{"formula": "S3 Se3 Sn2 Ti1", "sg": "P3m1", "case": "substitutional Ga impurity at the Sn site (GaSn) (site 2 of 2), 1 in 8", "xc": "PBE+D3(BJ)", "substitution energy E_sub [eV]": 0.3}
{"formula": "In1 Pd1", "sg": "R3̄m", "case": "substitutional Sn impurity at the In site (SnIn), 1 in 16", "xc": "PET-MAD-S 1.6 (machine-learned potential)", "substitution energy E_sub [eV]": 0.2}
{"formula": "Al1 Ir4 Mn3", "sg": "Im3̄m", "case": "substitutional Si impurity at the Mn site (SiMn), 1 in 12", "xc": "PBEsol", "substitution energy E_sub [eV]": -1.5}
{"formula": "C2 Ti1 V1", "sg": "P4/mmm", "case": "substitutional Mn impurity at the Ti site (Mn_Ti), 1 in 8", "xc": "PBEsol", "substitution energy E_sub [eV]": 2.4}
{"formula": "As2 In3 P1", "sg": "Pmm2", "case": "substitutional Se impurity at the P site (SeP), 1 in 4", "xc": "PBEsol", "remark": "doubtful", "substitution energy E_sub [eV]": -0.1}
{"formula": "Ba2 Br1 Cl1 F2", "sg": "P4mm", "case": "substitutional O impurity at the Cl site (OCl), 1 in 4", "xc": "PBEsol", "substitution energy E_sub [eV]": 2.9}
{"formula": "chalcopyrite-type NaPN₂", "case": "substitutional Sb impurity at the P site (SbP), 1 in 8", "xc": "PBE", "substitution energy E_sub [eV]": 4.6}
{"formula": "fergusonite YNbO4", "sg": "C2/c", "case": "Ta substituting for Nb, 1 in 4", "xc": "PBEsol", "substitution energy E_sub [eV]": -0.4}
{"formula": "InGaAl2N4", "sg": "R3m", "case": "Sn substituting for In, 1 in 4", "xc": "PBE", "substitution energy E_sub [eV]": 0.7}
{"formula": "Hf2SeTe3", "sg": "P3m1", "case": "P substituting for Se, 1 in 4", "xc": "PET-OMat-S (machine-learned potential)", "remark": "doubtful: it includes the strain energy of another functional's geometry", "substitution energy E_sub [eV]": 0.9}
{"formula": "Li2 Nb1 O6 Ta1", "sg": "R3̄", "case": "substitutional Ti impurity at the Nb site (TiNb), 1 in 4", "xc": "PBEsol", "remark": "doubtful", "substitution energy E_sub [eV]": 1.7}
{"formula": "nevskite (BiSe)", "sg": "P-3m1", "case": "Te substituting for Se (site 1 of 3), 1 in 18", "xc": "PET-OMat-S+D3(BJ) (machine-learned potential)", "substitution energy E_sub [eV]": 0.3}